Computed values

Calculations on the (401) surface of Ba3CaMg5Bi6 in Cm with r²SCAN yield a surface energy of 0.45 J/m2. Calculations on CsAsO3 in Pna21, no. 33 with r²SCAN yield an average volume per atom of 21.9 A^3/atom. With r²SCAN, we obtain for Cu a magnetic moment of 0.00 μ_B/atom. Calculations on Mo2O11P2 in Fmm2, no. 42 with r²SCAN yield a G-modulus of 29 GPa and a Young's modulus of 79 GPa. With GGA-PBEsol, we obtain for Ga4IrCo3 in Im-3m, no. 229 (remark: the magnetic order is undecided) a magnetic moment of 0.06 μ_B/atom. Calculations on SnTiO4 in Pbca, no. 61 with r²SCAN yield an incompressibility of 201 GPa. Calculations on K2Sb4S7 in C2/c, no. 15 with Boltzmann transport with scattering in proportion to the density of states (r²SCAN's bands fitted to HSE06's, with spin-orbit coupling) yield a Seebeck coefficient α with DOS-proportional scattering at an n-type doping level of 10²¹ cm⁻³ and 600 K of -10 uV/K and a Seebeck coefficient α with DOS-proportional scattering at a p-type doping level of 10²¹ cm⁻³ and 600 K of 109 uV/K. Calculations on Y2AsTe in R-3m with r²SCAN+rVV10 yield a spin polarization P of the electric current (P < 0 for minority spin) of 0.00 %, a root mean square Fermi velocity of 6.53 10⁵ m/s, a smallest unscreened plasma frequency for any polarisation direction of 3.13 eV, a ρλ of 20.6 10⁻¹⁶ Ω m², a ρλ along the best axis of 17.4 10⁻¹⁶ Ω m² and a worst-axis ρλ product of 32.8 10⁻¹⁶ Ω m². With r²SCAN+rVV10, we obtain for the (010) surface of AuNa4O in Cmcm, no. 63 a work function of 2.91 eV. With r²SCAN, we obtain for In2Zn2Pd5 in P4/mmm, no. 123 an incompressibility of 148 GPa. Calculations on MgAg3 in R-3m with r²SCAN yield a G-modulus of 26 GPa and a Young's modulus of 72 GPa. With GGA-PBEsol, we obtain for Al2RhRu in Fm-3m, no. 225 a magnetic moment of 0.00 μ_B/atom. With r²SCAN+rVV10, we obtain for In5Te6 in C2/m, no. 12 a D_calc of 6.65 g/cc, a formation energy with respect to competing phases of 26 meV atom⁻¹, a cohesive energy of 2.97 eV atom⁻¹ and a DOS at the Fermi level of 0.25 per eV per atom. With r²SCAN, with independent particles, we obtain for NiMn3Nb2 in P63/mmc, no. 194 an extinction coefficient k of the film at 193 nm of 2.34, a thin-film refractive index (n) at λ = 193 nm of 1.03 and a thickness needed to block 193 nm light to OD 3 of 48 nm. With a learned potential, on a structure that the potential relaxed and DFT didn't, we obtain for Au2YbNa2 in P42/mnm, no. 136 an equilibrium volume V0 from ML force field relaxation only (no DFT relaxation) of 24.13 A^3/atom, an E_f (MLIP energy and geometry, not DFT-relaxed) of -0.336 eV atom⁻¹ and a MLIP energy above competing phases (MLIP-relaxed structure, no DFT relaxation) of 89 meV atom⁻¹. Calculations on CuNaSiS3 in Cc, no. 9 with r²SCAN (remark: without LO-TO splitting) yield a highest-frequency Γ mode without LO–TO splitting of 572 cm^-1. Calculations on GaFe3GeTe3 in P-3m1, no. 164 with r²SCAN yield a formation energy of -0.16 eV atom⁻¹. With rev-vdW-DF2, we obtain for Na2N in Cmm2, no. 35 a formation energy of -0.04 eV atom⁻¹. With Boltzmann equation in r²SCAN, we obtain for AlSiCN in Pmn21, no. 31 a coherence fraction κC/(κP + κC) at 300 K from r2SCAN BTE calculations of 0.66 %, a ratio of maximum to minimum directional lattice thermal conductivity at 300 K from the Boltzmann transport equation with the r2SCAN functional of 1.47, a lattice thermal conductivity along the least conductive direction at 300 K (r2SCAN) of 202.4 W/mK, a mean ratio of phonon line width to phonon frequency at 300 K (DFT-BTE, r2SCAN) of 0.17 % and an average lattice thermal conductivity at 300 K from the Boltzmann transport equation with r2SCAN of 250.28 W/mK. With a learned potential, on a structure that the potential relaxed and DFT didn't, we obtain for SrPrNiAlO6 in R3 an equilibrium volume V0 from ML force field relaxation only (no DFT relaxation) of 10.49 A^3/atom, an E_f (MLIP energy and geometry, not DFT-relaxed) of -2.750 eV atom⁻¹ and a MLIP energy above competing phases (MLIP-relaxed structure, no DFT relaxation) of 81 meV atom⁻¹. With r²SCAN, we obtain for HgS in C2/c, no. 15 a G-modulus of 10 GPa and a Young's modulus of 26 GPa. With time-dependent r²SCAN, we obtain for MoTiB4 in Immm, no. 71 an energy of the dominant peak in the electron energy-loss spectrum from time-dependent DFT of 24.8 eV. Calculations on AlZnIr4Sc2 in P4/mmm, no. 123 with r²SCAN yield a theoretical band gap of 0.00 eV. Calculations on Al2TeO6 in Pbcn, no. 60 with HSE yield a theoretical band gap of 4.46 eV. With r²SCAN, we obtain for Cu4SiS5 in I-4, no. 82 a formation energy of -0.49 eV atom⁻¹. Calculations on OF8S in Cm, no. 8 with r²SCAN+rVV10 yield a G-modulus of 3 GPa and a Young's modulus of 7 GPa. Calculations on the (100) surface of Tb2O(SeO3)2 in P42/ncm with r²SCAN yield a surface energy of 0.57 J/m2. Calculations on MnCoCa2N2 in P42/mnm, no. 136 with r²SCAN yield an average volume per atom of 15.4 A^3/atom. Calculations on CsCl-type CsF in Pm-3m with HSE06 with spin-orbit coupling yield a conduction-band-edge spin splitting calculated with HSE06 of 0.000 meV, a bandgap calculated using HSE06 with SOC of 7.93 eV, a VBM spin splitting (HSE06) of 0.000 meV, a spin-orbit split-off energy ΔSO (HSE06) of 0.229 eV, a HSE06 k-linear spin-splitting coefficient at the VBM of 0.00 eV Å and a coefficient of the k-linear term in the conduction-band-edge spin splitting calculated with HSE06 of 0.00 eV Å. When CsF (Fm-3m) is measured, the band gap is 10.0 eV. With r²SCAN, we obtain for AgAs2 in P21/c, no. 14 (temperature: 300) a r2SCAN BTE lattice thermal conductivity along c at 300 K of 1.14 W/mK. Calculations on ramsdellite TiO2 in Pnma, no. 62 with B3LYP yield a high-frequency relative permittivity of 5.16, a lowest zone-centre optical mode frequency of 55 cm^-1 and a highest zone-centre phonon wavenumber with the longitudinal-optical (LO) correction of 868 cm^-1. Experimentally, TiO2 (rutile, P42/mnm) has an electronic permittivity of 7.37 (weighted mean over directions). With r²SCAN, we obtain for GaGeCN in P3m1, no. 156 a magnetic moment of 0.00 μ_B/atom.